Computed values

LiCrTiO4 in P4322 / r2SCAN+U / bulk modulus 137 GPa
orthorhombic Nb$_{3}$Pd in Cmmm, #65 / r2SCAN / bulk modulus 187 GPa
hexagonal tantalum digermanide (TaGe$_{2}$) in P6$_{2}$22, #180 / PBEsol / bulk modulus 166 GPa
monoclinic Hf$_{15}$VO$_{32}$ in Cm, #8 / r2SCAN / bulk modulus 162 GPa
monoclinic BaSi(PO$_{4}$)$_{2}$ in C2/m, #12 / r2SCAN+rVV10 / bulk modulus 92 GPa
triclinic TlRe$_{6}$Se$_{8}$Cl$_{3}$ in P$\bar{1}$, #2 / r2SCAN+rVV10 / bulk modulus 33 GPa
hexagonal SrIn$_{2}$As$_{2}$ in P6$_{3}$/mmc, #194 / r2SCAN / bulk modulus 50 GPa
orthorhombic Ni$_{5}$ZrO$_{4}$(BO$_{3}$)$_{2}$ in Pnma, #62 / r2SCAN+U / bulk modulus 177 GPa
Li16Mn7ZrTe8O48 in R3 / r2SCAN+U / bulk modulus 152 GPa
YbCu4Ga8 in I4/mmm / r2SCAN / bulk modulus 97 GPa
orthorhombic Hg$_{3}$CdSe$_{4}$ in Pmn2$_{1}$, #31 / r2SCAN+rVV10 / bulk modulus 52 GPa
Sb4Se3 in R-3m / r2SCAN+rVV10 / bulk modulus 36 GPa
UPtGa in P-62m / r2SCAN / bulk modulus 126 GPa
HfNbO₄ in I4₁md / r2SCAN / bulk modulus 231 GPa
monoclinic Sc$_{2}$CuSi in P2$_{1}$/m, #11 / r2SCAN / bulk modulus 95 GPa
hexagonal LuNi$_{5}$ in P6/mmm, #191 / r2SCAN / bulk modulus 173 GPa
rhombohedral Ac$_{2}$InTe in R$\bar{3}$m, #166 / r2SCAN+rVV10 / bulk modulus 46 GPa
HfNbGaC in P63mc / r2SCAN / bulk modulus 171 GPa
Sc2ZrN3 in C2/m / r2SCAN / bulk modulus 229 GPa
Sr16V12O39 in P1 / r2SCAN+U / bulk modulus 147 GPa
rhombohedral Ag$_{3}$ZnIn$_{3}$ in R$\bar{3}$, #148 / r2SCAN / bulk modulus 67 GPa
hexagonal Zr$_{2}$N$_{2}$Se in P6$_{3}$/mmc, #194 / r2SCAN / bulk modulus 160 GPa
monoclinic KLiCdO$_{2}$ in C2/m, #12 / r2SCAN / bulk modulus 54 GPa
monoclinic Ra$_{3}$Sn$_{2}$S$_{7}$ in P2$_{1}$/c, #14 / r2SCAN+rVV10 / bulk modulus 33 GPa
trigonal Ba$_{6}$Pd$_{2}$Ag in P$\bar{3}$1m, #162 / r2SCAN / bulk modulus 17 GPa
trigonal V$_{2}$Ru$_{3}$Si in P$\bar{3}$m1, #164 / r2SCAN / bulk modulus 270 GPa
Sc4TlAl in P-6m2 / r2SCAN / bulk modulus 73 GPa
trirutile-type nickel tantalate / r2SCAN+U / bulk modulus 210 GPa
orthorhombic Ag$_{7}$Al$_{3}$ in Pmmn, #59 / r2SCAN / bulk modulus 109 GPa
hexagonal Ru$_{5}$Ir in P$\bar{6}$2m, #189 / r2SCAN / bulk modulus 348 GPa
Nb2W5 in R-3m / r2SCAN / bulk modulus 274 GPa
tetragonal Pd$_{6}$CuSn$_{2}$ in P4$_{2}$/mnm, #136 / r2SCAN / bulk modulus 164 GPa